Crystal & Space group & Method & Remark & Formation enthalpy [eV per atom] \\
\hline
CuLa2N2 & I4/mmm & SOGGA & - & -1.10 \\
Ti2TaWN2 & P4mm & PBEsol & - & -0.65 \\
cubic KTaF6 & Fm-3m, No. 225 & HSE06 & doubtful: it includes the strain energy of another functional's geometry & -3.40 \\
tetragonal CuAl3As2Te2 & P-4m2, No. 115 & BEEF-vdW & - & -0.39 \\
trigonal TiAs2O6H2 & P-3, No. 147 & LDA & doubtful: it includes the strain energy of another functional's geometry & -1.60 \\
cubic PdAl2 & Fm-3m, No. 225 & PET-OMAD-S (machine-learned potential) & - & -0.60 \\
monoclinic ReSSe & C2/m, No. 12 & optPBE-vdW & - & -0.16 \\
PbLa2TiO6 & R-3 & r2SCAN+rVV10 & - & -3.09 \\
ScGaAl2N4 & P3m1 & PBEsol & - & -1.28 \\
cubic La3ScS & Pm-3m, No. 221 & LDA & - & -0.64 \\
monoclinic RuAl5 & P2/m, No. 10 & PET-OMat-S (machine-learned potential) & - & -0.24 \\
tetragonal YNi2Si2 & I4/mmm, No. 139 & HSE06 & - & -0.89 \\
tetragonal Y3IrZn2 & P4/mmm, No. 123 & MACE-MPA-0 (machine-learned potential) & - & -0.54 \\
TaNbWAg3 & Pm & PET-OMat-S (machine-learned potential) & - & 0.44 \\
rhombohedral Y2LuAlS6 & R3, No. 146 & r2SCAN & - & -2.06 \\
Si6C3SnGe2 & Fmm2 & rSCAN & doubtful: it includes the strain energy of another functional's geometry & 0.37 \\
orthorhombic BaCaMo4O8 & Amm2, No. 38 & PBEsol & - & -1.98 \\
Hg4SeTe3 & Amm2 & PBEsol & - & -0.15 \\
monoclinic AlNbO4 & P2/c, No. 13 & LDA & doubtful: it includes the strain energy of another functional's geometry & -3.21 \\
tetragonal Hf4ZnGa & I422, No. 97 & r2SCAN & - & -0.29 \\
TaMoGe2Si2 & Amm2 & RPA@r2SCAN & - & -0.25 \\
trigonal RbAu3S2 & P-3m1, No. 164 & PET-MAD-S 1.6+D3(BJ) (machine-learned potential) & - & -0.52 \\
orthorhombic W2CuGa & Pmmm, No. 47 & r2SCAN & - & 0.30 \\
tetragonal Sr4Bi2O & I4mm, No. 107 & TM & - & -1.54 \\
tetragonal Rb2SCl4IBr & I4mm, No. 107 & r2SCAN & - & -1.10 \\
Zr2ScAl9 & P-3m1 & MS-B86bl & - & -0.47 \\
MgHfRuRh & F-43m & rSCAN & - & -0.67 \\
monoclinic Al4PAs3 & C2/m, No. 12 & r2SCAN & - & -0.29 \\
Ni5GeAl & P4/mmm & TM & - & -0.19 \\
LiIrSe2 & P-3m1 & PBEsol & - & -0.65 \\
rhombohedral Sr3Sc4O9 & R-3, No. 148 & PBEsol & - & -3.34 \\
Fe2AlB2 MAB phase & - & r2SCAN+rVV10 & doubtful: it includes the strain energy of another functional's geometry & -0.33 \\